compound, space group, measured, method, remark, result
"orthorhombic AlInN2(100) [wurtzite (11-20)]/orthorhombic Ta3N5(110) heterojunction, fit 2", -, -, r2SCAN+rVV10 with HSE06 band edges, -, ΔE_v (AlInN2 relative to Ta3N5) -0.0686 eV; ΔE_c (AlInN2 relative to Ta3N5) 0.211 eV
rhombohedral Sb2TeSe2(0001) grown on hexagonal MoTe2(0001), -, -, r2SCAN+rVV10, -, work of separation W_sep 0.284 J m-2; shortest interatomic distance across the interface 3.81 Å
monolayer SnSe2 stacked on monolayer PtSeS, -, -, r2SCAN+rVV10 with HSE06 band edges, -, ΔE_c (SnSe2 relative to PtSeS) -0.526 eV
"cubic HfO2(111)/cubic C(110) heterojunction, fit 2", -, "C on HfO2: Schottky barrier for electrons = 2.05 eV (graphene contact); the interface of C with HfO2: valence band offset = 2.6 eV (C's edge is the higher, 120 C ALD film on H-terminated diamond)", r2SCAN+rVV10 with HSE06 band edges, -, ΔE_v (HfO2 relative to C) -1.40 eV; ΔE_c (HfO2 relative to C) -1.27 eV
cubic CdS(110)/cubic KBr(110) heterojunction, -, -, r2SCAN+rVV10 with HSE06 band edges, -, ΔE_v (CdS relative to KBr) 1.19 eV; ΔE_c (CdS relative to KBr) -2.21 eV
P-3m1 HfS2(0001) on C2/m Lu2Si2O7(010), -, -, r2SCAN+rVV10, -, work of separation W_sep 0.436 J m-2; shortest interatomic distance across the interface 2.80 Å; interface dipole Δ -0.0287 eV
cubic HfRu(111) grown on hexagonal Os(0001), -, -, r2SCAN+rVV10, -, work of separation W_sep 4.70 J m-2; shortest interatomic distance across the interface 2.50 Å; contact potential difference Φ(HfRu) − Φ(Os) -1.22 eV
cubic Bi2Ir2O7(100) grown on cubic MgAu(100), -, -, r2SCAN+rVV10, -, work of separation W_sep 3.61 J m-2; shortest interatomic distance across the interface 1.93 Å; contact potential difference Φ(Bi2Ir2O7) − Φ(MgAu) 1.58 eV
"cubic CsAu(110) grown on cubic Ge(100), fit 2", -, -, r2SCAN+rVV10, -, shortest interatomic distance across the interface 2.46 Å; interface dipole Δ -2.36 eV
tetragonal Pr2O2Te(101) grown on cubic Ge(111), -, -, r2SCAN+rVV10, -, work of separation W_sep 0.597 J m-2; shortest interatomic distance across the interface 3.19 Å; interface dipole Δ -1.72 eV
FeCo3Al2, P-3m1, -, r2SCAN, -, D_calc 7.01 g cm⁻³; decomposition energy ΔE_d (compound minus competing phases) 26 meV atom⁻¹; E_coh per atom 4.75 eV/atom; N(E_F) 0.34 per eV per atom
GaGeTe on SnS, -, -, HSE06 with r2SCAN's spin-orbit shift, -, calculated band gap of SnS 2.13 eV; calculated band gap of GaGeTe 1.58 eV
"rhombohedral NaHoS2(10-14) with a cubic Au(100) overlayer, fit 2", -, -, r2SCAN+rVV10 with HSE06 band edges, this method failed a lab check: a barrier's change between two metals on one substrate; 4f levels left out, barrier height Φ_Bn 1.23 eV; barrier height Φ_Bp 1.88 eV
monoclinic Ba3P14(010) with an orthorhombic NiSi(011) overlayer, -, -, r2SCAN+rVV10 with HSE06 band edges, this method failed a lab check: a barrier's change between two metals on one substrate, barrier height Φ_Bn 0.510 eV; barrier height Φ_Bp 1.92 eV
tetragonal MgF2(110) with a tetragonal Sn(100) overlayer, -, -, r2SCAN+rVV10 with HSE06 band edges, this method failed a lab check: a barrier's change between two metals on one substrate, barrier height Φ_Bn 2.41 eV; barrier height Φ_Bp 7.23 eV
InGaAl2O6, C2/c, -, r2SCAN, -, atomic volume 11.6 Å^3/atom
"P-3m1 SiTe2(01-11) on Fm-3m PbSe(100), fit 2", -, -, r2SCAN+rVV10 with HSE06 band edges, this method failed a lab check: a barrier's change between two metals on one substrate, barrier height Φ_Bp -0.145 eV
orthorhombic InGaN2(010) [wurtzite (10-10)] grown on orthorhombic SrGd2O4(101), -, -, r2SCAN+rVV10, -, work of separation W_sep 1.42 J m-2; shortest interatomic distance across the interface 2.14 Å; interface dipole Δ 1.39 eV
(110) Cd2AsBr surface, I-42d, -, r2SCAN+rVV10, perhaps lowered by a distortion, specific surface energy 0.37 J m-2
4H SiC(11-20) on P3221 SiO2(10-10), -, -, r2SCAN+rVV10 with HSE06 band edges, -, ΔE_c (SiC relative to SiO2) -1.92 eV
cubic MgSe(100) grown on cubic RuS2(100), -, -, r2SCAN+rVV10, -, work of separation W_sep 1.43 J m-2; shortest interatomic distance across the interface 2.47 Å; interface dipole Δ -0.987 eV
"cubic Al(100) grown on cubic RbI(110), fit 3", -, -, r2SCAN+rVV10, -, shortest interatomic distance across the interface 3.19 Å; interface dipole Δ 0.814 eV
Pnma Co2Si(001) on P3221 SiO2(10-10), -, -, r2SCAN+rVV10 with HSE06 band edges, this method failed a lab check: a barrier's change between two metals on one substrate, barrier height Φ_Bn 3.04 eV; barrier height Φ_Bp 4.82 eV
AlAs(001) contacted by Mo2C, -, -, r2SCAN with HSE06 band edges, this method failed a lab check: a barrier's change between two contacts on one III–V crystal; this method failed a lab check: a barrier's change between two nitrides or other such compounds on Si or Ge, barrier height Φ_Bn 0.761 eV; barrier height Φ_Bp 1.23 eV
cubic BeTe(111)B/orthorhombic Ag2BaSnSe4(010) heterojunction, -, -, r2SCAN+rVV10 with HSE06 band edges, -, ΔE_v (BeTe relative to Ag2BaSnSe4) -0.112 eV; ΔE_c (BeTe relative to Ag2BaSnSe4) 1.40 eV
"orthorhombic Cu3Sn(001) grown on rhombohedral Sb(0001), fit 2", -, -, r2SCAN+rVV10, -, work of separation W_sep 0.720 J m-2; shortest interatomic distance across the interface 2.60 Å; contact potential difference Φ(Cu3Sn) − Φ(Sb) 0.337 eV
"cubic Cu(110) grown on cubic Rb2SnCl6(111), fit 3", -, -, r2SCAN+rVV10, -, shortest interatomic distance across the interface 2.20 Å; interface dipole Δ 0.438 eV
orthorhombic BaB2Se6(001) with a hexagonal Pd2Si(10-10) overlayer, -, -, r2SCAN+rVV10 with HSE06 band edges, this method failed a lab check: a barrier's change between two metals on one substrate, barrier height Φ_Bn 1.33 eV; barrier height Φ_Bp 1.26 eV
(211) D03 Fe3Ga surface, -, -, r2SCAN, -, E_vac − E_F 4.25 eV
tetragonal CaMoO4(001) grown on tetragonal Ba2ZrS4(001), -, -, r2SCAN+rVV10, -, work of separation W_sep 0.755 J m-2; shortest interatomic distance across the interface 2.85 Å; interface dipole Δ 0.624 eV
monoclinic MgWO4(110)/monoclinic HfSe3(10-1) heterojunction, -, -, r2SCAN+rVV10 with HSE06 band edges, -, ΔE_v (MgWO4 relative to HfSe3) -3.48 eV; ΔE_c (MgWO4 relative to HfSe3) 0.510 eV
Fdd2 Ba3P4(010) on P63/mmc MoTe2(0001), -, -, r2SCAN+rVV10 with HSE06 band edges, -, ΔE_v (Ba3P4 relative to MoTe2) 0.611 eV; ΔE_c (Ba3P4 relative to MoTe2) 0.472 eV